BeMn3Te4 (Cm) by HSEsol => average volume per atom 28.8 Å^3/atom
molybdenum monoarsenide (P-6m2) by LDA => average volume per atom 15.5 Å^3/atom